- AuW on amorphous HfO2: r²SCAN with HSE06 band edges (remark: a learned potential made the glass; doubtful) p-type Schottky barrier height 3.38 eV
- single-layer Sb$_{2}$Te$_{3}$ on a Sn (101) electrode: r²SCAN+rVV10 unrelaxed separation energy per unit area 0.435 J/m², vertical separation d$_{z}$ at the interface 2.87 angstrom, WF of the contact 4.38 eV, shift of the vacuum level caused by the 2D overlayer 0.0140 eV
- In (101) (I4/mmm) grown on MoP (10-11) (P-6m2): r²SCAN+rVV10 work per unit area to separate the interface into two free surfaces 2.35 J/m², closest atomic contact across the interface 2.79 angstrom, contact potential difference (CPD) -0.426 eV
- Ag (100) (Fm-3m) grown on Bi$_{2}$O$_{2}$Se (101) (I4/mmm), fit 2: r²SCAN+rVV10 closest atomic contact across the interface 2.55 angstrom, interfacial dipole shift 0.952 eV
- cubic BeZn$_{3}$Se$_{4}$ (space group P-43m): HSE06 hybrid DFT min[E$_{CB2}$(k) − E$_{CB1}$(k)] for k near the CBM (HSE06, up to 5 eV) 0.73 eV
- Ge$_{2}$As$_{2}$Te$_{5}$ (0001) (P-3m1)/CrGeTe$_{3}$ (0001) (R-3) heterointerface: r²SCAN+rVV10 with HSE06 band edges VBO (Ge$_{2}$As$_{2}$Te$_{5}$ relative to CrGeTe$_{3}$) 0.106 eV, CBO (Ge$_{2}$As$_{2}$Te$_{5}$ relative to CrGeTe$_{3}$) -0.101 eV
- Tb (0001) (P6$_{3}$/mmc) grown on InTe (100) (Fm-3m): r²SCAN+rVV10 work per unit area to separate the interface into two free surfaces 2.38 J/m², closest atomic contact across the interface 3.07 angstrom, contact potential difference (CPD) -1.08 eV
- TiAl deposited on InAlAs$_{2}$ (110): r2SCAN meta-GGA interface energy 0.281 J/m²